First-principles data

Sc6MnAs2 [P-62m], (10-10) surface, 18.7 Å film by HISS => computed band gap 0.00 eV
Ba₂CoNiGa₄ [P1̄, No. 2] by hybrid DFT (HSE06) => computed band gap 0.00 eV
chloromagnesite (anhydrous magnesium chloride), two-dimensional crystal, 2 layers by HSE06+D3 => computed band gap 7.35 eV [expt.: bulk MgCl2 (R-3m): band gap = 9.2 eV]
cerium disilicide [I4₁/amd, No. 141] by N12-SX => computed band gap 0.00 eV [expt.: band gap = 0 eV (ThSi2 type, a metal, no gap)]
ordered Mg₀.₈Zn₀.₂In [P1̄, No. 2] by rev-vdW-DF2 => computed band gap 0.00 eV
AgAsS [Pnma], (001) surface, 8.9 Å film by HLE17 => computed band gap 0.00 eV
Mo₂IrNiGe₂ [P4̄m2, No. 115] by HSEsol => computed band gap 0.00 eV
SrAu₂Ga₂Sn, (112̄0) surface slab, about 9 Å thick, with Cd for the outermost Au by DFT-PBEsol => computed band gap 0.00 eV